CrMnO4 (Cmmm)
functional: HSE
largest on-site spin moment: 2.521 μ_B

Mn2InBiO6 (#146)
functional: r²SCAN
largest on-site spin moment: 4.280 μ_B

NiAs-type CrTe
functional: HSEsol
largest on-site spin moment: 3.992 μ_B
experimental value: ordered moment = 2.45 μB (NiAs type, for Cr)

ZnCuO2 (#187)
functional: HSE03
largest on-site spin moment: 0.149 μ_B

CoZnBa2P3 (#12)
functional: GGA-PBE
largest on-site spin moment: 0.000 μ_B

BiFePbBaO6 (#216), spins ferromagnetic
functional: r²SCAN
largest on-site spin moment: 2.863 μ_B

Eu3AsBr3 (#214)
functional: PBE+U
largest on-site spin moment: 6.740 μ_B

FeBi2ScO6 (#146), +1% biaxial strain in the (0001) plane
functional: HSE
largest on-site spin moment: 4.202 μ_B

Mn4Zn3BaO12 (#204)
functional: r²SCAN
largest on-site spin moment: 2.950 μ_B

GdLiO2 (#62)
functional: PBE+U
largest on-site spin moment: 6.840 μ_B

MnCl2 (#12), -2% biaxial strain in the (001) plane
functional: HSE
largest on-site spin moment: 4.462 μ_B

Li2WCo3O8 (Cc)
functional: PBE+U
largest on-site spin moment: 3.010 μ_B